Formula & Symmetry & Functional & Density of states within about 0.4 eV of the Fermi level [states/eV per atom] \\
\hline
orthorhombic Zr$_5$Ta$_3$Si$_8$ & Pmm2, orthorhombic & GGA-PBEsol & 0.522 \\